Computed values

1. (100) HfF4 surface, reaction Hf* + 4 F* + CH3CN(g) → Hf vacancy + HfF4(CH3CN)(g) at a top Hf atom (originally bonded to 6 F), 1.52 nm² surface cell: RPBE//r²SCAN+rVV10 (remark: not checked against measurements) overall reaction energy per atom removed 0.31 eV
2. ZnCl2(s) (Pna21), etch reaction ZnCl2(s) + 2 THF(g) → ZnCl2(THF)2(g): HSE06-D3(BJ)//r²SCAN+rVV10 (remark: only r2SCAN+rVV10 has a lab check's verdict) overall reaction energy per atom removed 0.11 eV
3. In2O3(s) (Ia-3), etch reaction 1/2 In2O3(s) + 3 Hdmae(g) → In(dmae)3(g) + 1.5 H2O(g) (dmae = 2-dimethylaminoethoxide): ωB97M-V//r²SCAN+rVV10 (remark: only r2SCAN+rVV10 has a lab check's verdict) overall reaction energy per atom removed 0.85 eV
4. HfF4(100), reaction Hf* + 4 F* + 3 SiBr4(g) → Hf vacancy + HfFBr3(g) + 3 SiFBr3(g) at a top Hf atom (originally bonded to 6 F), 1.52 nm² cell: r²SCAN+rVV10 (remark: this method missed its lab check on which materials etch) overall reaction energy per atom removed 2.56 eV
5. fluorinated α-Al2O3(0001), with 15.3 F per nm², reaction Al* + 3 F* + 2 Ga(NMe2)3(g) → Al vacancy + AlF(NMe2)2(g) + 2 GaF(NMe2)2(g) at a top Al atom (originally bonded to 3 O and 3 F), 1.37 nm² cell: HSE06-D3(BJ)//r²SCAN+rVV10 (remark: r2SCAN+rVV10 missed its lab check on which materials etch) overall reaction energy per atom removed 5.12 eV
6. (0001) LaF3 surface, reaction La* + 3 F* + HI(g) → La vacancy + LaF2I(g) + HF(g) at a top La atom (originally bonded to 9 F), 1.33 nm² surface cell: RPBE//r²SCAN+rVV10 (remark: r2SCAN+rVV10 missed its lab check on which materials etch) overall reaction energy per atom removed 3.10 eV
7. a-HfO2 with an areal fluorine density of 6.7×10¹⁴ cm⁻², reaction Hf* + 4 F* + 3 Sn(acac)2(g) → Hf vacancy + HfF(acac)3(g) + 3 SnF(acac)(g) at a top Hf atom (originally bonded to 5 F and 1 O), 1.19 nm² surface cell: rev-vdW-DF2//r²SCAN+rVV10 (remark: r2SCAN+rVV10 missed its lab check on which materials etch; one patch of a glass that a learned potential made; the surface is metastable, as it has a lower form) overall reaction energy per atom removed 2.63 eV
8. fluorinated monoclinic ZrO2(-111) surface at a F coverage of 18.0 nm⁻², reaction Zr* + 4 F* + 3 Hacac(g) → Zr vacancy + ZrF(acac)3(g) + 3 HF(g) at a top Zr atom (originally bonded to already come out onto the surface, 6.4 Å from its site, and has 6 F), reconstructed surface, 1.33 nm² cell: RPBE//r²SCAN+rVV10 (remark: r2SCAN+rVV10 missed its lab check on which materials etch; the surface has many rebuilt forms, and lower ones may exist; the surface is metastable, as it has a lower form) overall reaction energy per atom removed 1.96 eV